Task: estimate the r2SCAN on r2SCAN+rVV10 geometries result for a surface Zr atom (bonded to 6 O; 1.7 Å below the surface's top heavy atom; one of 3 alike) of hydroxylated m-ZrO2(-111) slab with 4.5 bridge-bonded OH per nm² of surface.
Answer: Zr Bader charge (ground state) 2.62 e and Bader charge of Zr with the core hole (hole charge included) 2.67 e